When LaAl2N3 (Cmc21) is calculated with HSE06, the calculated least direct gap is 2.94 eV and the calculated band gap with spin-orbit coupling is 2.76 eV. When La2O7ThTi (Cmcm) is calculated with HSE06, the net magnetic moment is 0.0 μB per atom. When La6Zn4O13 (Cm) is calculated with r2SCAN+U, the shear modulus is 40 GPa and the Young's modulus is 106 GPa. We ran r2SCAN+rVV10 on As3CsTh2 (P-3m1) and found that its formation energy is -1.3 eV per atom. We ran r2SCAN on NiMn3Mo2N6 (R-3m) and found that its volume is 10 Å³ per atom. When double perovskite La2MgO6Sn is calculated with HSE06, the calculated least direct gap is 6.12 eV. We ran r2SCAN on In3N13P6 (R3m) and found that its density is 4.21 g/cm³, its energy above competing phases is -16 meV/atom and its cohesive energy is 4.55 eV/atom. When ilmenite-type MgSnO3 (R-3) is calculated with r2SCAN+rVV10, the density is 5.67 g/cm³, the energy above competing phases is 5 meV/atom and the cohesive energy is 5.14 eV/atom. We ran r2SCAN on N5NaOSr2Ti3 (P4/nmm) and found that its bulk modulus is 119 GPa. We ran r2SCAN on FeAl (Imma) and found that its mean energy of a set of vacancies is 1.33 eV. When eulytine-type Bi4Ge3O12 is calculated with r2SCAN, the net magnetic moment is 0.0 μB per atom. When Cs2GeSe3 (Cmce) is calculated with r2SCAN+rVV10, the elongation of the equilibrium shape is 1.12, the flatness of the equilibrium shape is 1.78, the share of the equilibrium shape on its main form of face is 47 %, the mean surface energy of the equilibrium shape is 0.16 J/m² and the formation energy of a 5 nm particle is -0.937 eV per atom. When ordered Ba0.5Ca0.5La3Cu2N4 (Amm2) is calculated with r2SCAN, the surface energy of the lowest termination of the easiest face is 0.55 J/m² and the work function of the lowest termination of the easiest face is 1.51 eV. When lithium at the magnesium position in KMgP (P4/nmm) is calculated with r2SCAN, against HSE06's band edges, the dopant acceptor level above the valence-band top is 0.50 eV and the defect's deepest level, from the nearer band edge is 0.50 eV. We ran HSE06 on ordered Mg0.7Zn0.3O (P-6m2) and found that its net magnetic moment is 0.0 μB per atom. When AgBiGa4Ni3Rh2(001) surface (P4/nmm) (no spin) is calculated with r2SCAN, the work function is 4.1 eV.